Simulation summary

PBEsol predicts that (0001) cleavage with Se replacing Co atoms at the fracture plane in Co in P63/mmc (Se areal density 4.78 nm⁻², i.e. 1 per 4 in-plane primitive cells, uncharged cell, interlayer spacing 1.98 Å at the cut) (remark: this method missed its lab check) has a relaxed ΔW_sep per Se atom (bulk-to-surface E_seg, negative if embrittling) of -1.95 eV and a relative change in relaxed work of separation with respect to the pure crystal of -29.5 %.